Within PBEsol, orthorhombic ZrSi$_{2}$C$_{3}$ (Imm2) (+3% uniaxial strain parallel to [010]) (remark: without LO-TO splitting) is found to have an ω$_{max}$(Γ) of 790 cm^-1.